Computed values

According to r2SCAN+rVV10, the band of the symmetric Si-C stretch of CH3 bonded to Si (one mode per cell) at the reacting site after the step O-H* + SiMe3(NMe2) → O-SiMe3* + HNMe2 on AlN(10-10) with OH and H coadsorbed one per site on all first-layer Al and N atoms respectively (cell area 0.9 nm²) (remark: the product may have lower forms) has a harmonic wavenumber of 648 cm-1.

According to rev-vdW-DF2, the band of the symmetric Ir-C stretch of C bonded to three Ir and O (mixed with the skeletal bend at Ir bonded to C and 9 Ir; skeletal bend at Ir bonded to C, Co and 9 Ir; one mode per cell) at the reacting site after the step CoCp(CO)2 → Co(C5H5)(CO)* + CO* on bare Ir(111) surface (cell area 1.0 nm²) (remark: such values missed their lab check in r2SCAN+rVV10; the product may have lower forms) has a harmonic wavenumber of 393 cm-1.

According to r2SCAN+rVV10, the band of the skeletal bend at Hf bonded to six O (mixed with the In-O stretch of O bonded to two Hf and In; symmetric Hf-O stretch of O bonded to two Hf and In; one mode per cell) at the reacting site after the step O-H* + InMe3 → O-InMe2* + CH4 on hydroxylated m-HfO2(-111) surface (OH coverage: 2.3 nm⁻² terminal, 2.3 nm⁻² bridging) (cell area 1.3 nm²) (remark: such values missed their lab check in r2SCAN+rVV10; noisy force constants; the product may have lower forms) has a harmonic wavenumber of 618 cm-1.

According to r2SCAN+rVV10, the band of the symmetric Si-O stretch of O bonded to Ga and Si (mixed with the Ga-O stretch of O bonded to Ga and Si; one mode per cell) at the reacting site after the step O-H* + O-Si(SiCl3)Cl2* → (O)2Si(SiCl3)Cl* + HCl (earlier: Si2Cl6 binds at O-H and loses Cl as HCl; SiCl3 = trichlorosilyl) on amorphous InGaZnO4 surface with 6.9 OH groups per nm² (cell area 1.2 nm²) (remark: such values missed their lab check in r2SCAN+rVV10; one small patch, and a learned potential made the glass; the product may have lower forms) has a harmonic wavenumber of 942 cm-1 and a harmonic wavenumber with D in place of H of 943 cm-1.

At the PBEsol level, the band of the Hf-N stretch of N bonded to two C and Hf (mixed with the rock of CH3 bonded to C; 2 modes per cell) at the reacting site after the step Si-H* + Hf(NEtMe)4 → Si-Hf(NEtMe)3* + HNEtMe on H-terminated Si(111) (one H per surface Si atom) (cell area 1.2 nm²) (remark: the product may have lower forms) shows a harmonic wavenumber (intensity-weighted mean) of 568 cm-1.

At the HSE06 at r2SCAN's lattice level, a phosphorus atom occupying a nitrogen lattice site paired with a native nitrogen interstitial in gallium nitride (charge +1, C1 symmetry, local vibrational mode: the 3rd highest of 6 found about its light atoms) (remark: may lie within the host's longitudinal optical band) shows a harmonic wavenumber of 777 cm-1.

According to PBEsol, the band of the Ru-C stretch of CH bonded to two C and Ru (one mode per cell) at the reacting site before the step O-Ru(C5H5)* + H2O + H2O → O-Ru(OH)* + CpH + H2O (earlier: RuCp2 binds at O-H and loses Cp as CpH) on hydroxylated α-cristobalite SiO2(101) (single silanols, 4.9 OH/nm²) (cell area 1.6 nm²) (remark: such values missed their lab check in r2SCAN+rVV10; less sure, as it couples to atoms that were held) has a harmonic wavenumber of 463 cm-1.

According to rev-vdW-DF2, the band of the up-and-down vibration of H bonded to three W (mixed with the in-plane vibration of H bonded to three W; one mode per cell) at the reacting site after the step aniline → NHPh* + H* (aniline dissociates at a bond to H) on bare W(110) surface (cell area 1.1 nm²) (remark: such values missed their lab check in r2SCAN+rVV10; the product may have lower forms) has a harmonic wavenumber of 1352 cm-1.

According to PBEsol, the band of the symmetric N-H stretch of NH2 bonded to Si (one mode per cell) at the reacting site before the step N-H* + N-HfCl3* → (N)2HfCl2* + HCl (earlier: HfCl4 binds at N-H and loses Cl as HCl) on β-Si3N4(0001) surface terminated with 6.0 NH2 and 6.0 NH per nm² (cell area 1.5 nm²) (remark: such values missed their lab check in r2SCAN+rVV10) has a harmonic wavenumber of 3453 cm-1.

According to r2SCAN, Sn on Ge's site next to interstitial F in diamond-cubic Ge in Fd-3m (at the measured lattice, charge +1, C1 but nearly Cs symmetry, local vibrational mode: the highest of 2, an asymmetric Ge-F-Sn stretch) has a harmonic wavenumber of 518 cm-1 and a harmonic wavenumber (64-site cell, one k-point) of 520 cm-1.

According to r2SCAN+rVV10, the band of the antisymmetric C-H stretch of CH2 bonded to C and Zn (mixed with the antisymmetric C-H stretch of CH3 bonded to C; one mode per cell) at the reacting site before the step ZnEt* → Zn* + Et* (earlier: ZnEt2 dissociates at its bond to Et) on bare Ru(0001) surface (cell area 1.0 nm²) (remark: such values missed their lab check in r2SCAN+rVV10) has a harmonic wavenumber of 3068 cm-1, an anharmonic wavenumber (Morse estimate) of 2935 cm-1 and a harmonic wavenumber with D in place of H of 2270 cm-1.

According to HSE06 at r2SCAN's lattice, Al on Mg's site next to interstitial H in MgO in Fm-3m (charge 0, Cs symmetry, local vibrational mode: the highest of 4) has a harmonic wavenumber (78-site cell, one k-point) of 1829 cm-1.